Within HSE, Cs2Cd2OSe2 (space group C2/m) is found to have a theoretical smallest direct gap of 2.510 eV.
Within GGA-PBEsol, the (010) surface of Al5NAs4 (space group Cm) (7.7 Å film) is found to have a theoretical smallest direct gap of 1.251 eV.
Within vdW-DF-C09, the (010) surface plane of monoclinic YBiO4 (space group No. 15) (11.0 Å slab) is found to have a theoretical smallest direct gap of 1.221 eV.
Within HSE, the (010) surface plane of monoclinic Mg2CdZnO4 (space group No. 8) (8.3 Å slab) is found to have a theoretical smallest direct gap of 3.115 eV.
The (001) surface plane of orthorhombic Ba5Sb4 (space group No. 64) (18.0 Å slab) was studied in GGA-PBEsol, where its theoretical smallest direct gap equals 0.592 eV.
Within HSEsol, the (110) surface plane of cotunnite (PbCl2) (space group No. 62) (3.6 Å slab) is found to have a theoretical smallest direct gap of 4.410 eV. As measured, bulk PbCl2 (orthorhombic, Pnma) has a band gap of 4.86 eV (5 K, from n=1 and n=2 excitons, assumed hydrogenic, exciton series).
monoclinic In2Te5 (space group No. 12) was studied in HISS, where its theoretical smallest direct gap equals 1.899 eV and its hole eff. mass (directional harmonic avg.) equals 0.313 m_e.
Within HSEsol, tetragonal NaAuC2 (space group No. 123) is found to have a theoretical smallest direct gap of 2.116 eV.
Within OFR2, the (100) surface plane of monoclinic TaIrO4 (space group No. 12) (11.9 Å slab) is found to have a theoretical smallest direct gap of 0.886 eV.
The (100) surface plane of tetragonal Cd3Hg2S4Se (space group No. 119) (4.2 Å slab) was studied in HISS, where its theoretical smallest direct gap equals 2.622 eV.
Within HSE06+D3(BJ), a sheet of Zr2Pt3Se10 (space group C2/m) (2 layers) is found to have a theoretical smallest direct gap of 1.228 eV and a hole eff. mass (directional harmonic avg.) of 0.568 m_e.
The (11-20) surface plane of trigonal Si4CGe3 (space group No. 156) (7.4 Å slab) was studied in r2SCAN+rVV10, where its theoretical smallest direct gap equals 0.776 eV.
The (010) surface plane of monoclinic Ba2GeO2Te2 (space group No. 11) (12.8 Å slab) was studied in r²SCAN, where its theoretical smallest direct gap equals 1.862 eV.
The (100) surface of Be2HgZn3S6 (space group C2) (5.6 Å film) was studied in sX-LDA, where its theoretical smallest direct gap equals 2.946 eV.
The (110) surface plane of cubic Sr2AuSb (space group No. 225) (13.7 Å slab) was studied in HSE, where its theoretical smallest direct gap equals 0.634 eV.
Within optB88-vdW, monoclinic ScIn4N5 (space group No. 8) is found to have a theoretical smallest direct gap of 0.667 eV.
Within SOGGA, the (11-20) surface plane of trigonal La2Pt2SbP (space group No. 156) (6.6 Å slab) (remark: doubtful: the gap is so narrow that the bands may be crossed or inverted) is found to have a theoretical smallest direct gap of 0.112 eV.
The (100) surface plane of tetragonal Cd5OS4 (space group No. 119) (4.1 Å slab) was studied in HSE (remark: doubtful: the cells may differ in a second way, such as a distortion that only some of them made, so their differences needn't come from the stated change), where its theoretical smallest direct gap equals 2.478 eV.
Within HSE, the (11-20) surface plane of rhombohedral MgLa2SnO6 (space group No. 148) (8.5 Å slab) is found to have a theoretical smallest direct gap of 4.295 eV.
Within HSE, the (11-20) surface plane of trigonal In3GaPAs3 (space group No. 156) (4.2 Å slab) is found to have a theoretical smallest direct gap of 2.505 eV.
Within PBEsol+D3(BJ), the (0001) surface plane of hexagonal Ba3AlN3 (space group No. 176) (11.1 Å slab) is found to have a theoretical smallest direct gap of 0.743 eV.
The (11-20) surface of CsKCd2Sb2 (space group P-3m1) (4.8 Å film) was studied in PBEsol+D3(BJ), where its theoretical smallest direct gap equals 0.745 eV.
The (100) surface plane of monoclinic CdHg2Zn2Te5 (space group No. 5) (15.0 Å slab) was studied in AM05, where its theoretical smallest direct gap equals 0.965 eV.
A thin (010)-oriented layer of KCNS (≈13 Å thick, S → Se substitution at the outermost S sites) was studied in HSE06@PBE, where its theoretical smallest direct gap equals 5.144 eV.